Task: estimate the DFT-PBEsol result for the band of the symmetric C-H stretch of CH3 bonded to Ga (2 modes per cell) at the reacting site after the step Hf-O-H* + GaMe3 → Hf-O-GaMe2* + CH4 (earlier: HfCl4 binds at O-H and loses Cl as HCl, then H2O replaces the grafted group's Cl with OH, releasing HCl (three times)) on α-cristobalite SiO2(101) with 4.9 single silanols per nm² (1.6 nm² cell) (remark: the product may have lower forms).
Answer: avg. bond length (stretching bonds) 1.102 Å